First-principles data

r2SCAN+U predicts that rhombohedral CaNi2(PO4)2 (#148) (remark: has imaginary modes; without LO-TO splitting) has a maximum zone-center phonon frequency (no LO-TO splitting) of 1188 1/cm.

r2SCAN gives Mg2SnGeN4 (Pmn21) (remark: without LO-TO splitting) a maximum zone-center phonon frequency (no LO-TO splitting) of 729 1/cm.

r2SCAN+rVV10 predicts that orthorhombic Rb3FeS3 (#64) (remark: has imaginary modes; without LO-TO splitting) has a maximum zone-center phonon frequency (no LO-TO splitting) of 373 1/cm.

r2SCAN predicts that Cr3Si-type Nb3Al (remark: has imaginary modes; without LO-TO splitting) has a maximum zone-center phonon frequency (no LO-TO splitting) of 297 1/cm.

r2SCAN gives olivine-type NaSmGeO4 (remark: without LO-TO splitting) a maximum zone-center phonon frequency (no LO-TO splitting) of 833 1/cm.

r2SCAN+U gives tetragonal CoMnTeO6 (#102) (remark: without LO-TO splitting) a maximum zone-center phonon frequency (no LO-TO splitting) of 744 1/cm.

r2SCAN predicts that orthorhombic K2Hg(BrO3)2(NO3)2 (#58) (remark: has imaginary modes; without LO-TO splitting) has a maximum zone-center phonon frequency (no LO-TO splitting) of 1465 1/cm.

r2SCAN+rVV10 predicts that cubic Sr3LaP3 (#198) (remark: without LO-TO splitting) has a maximum zone-center phonon frequency (no LO-TO splitting) of 273 1/cm.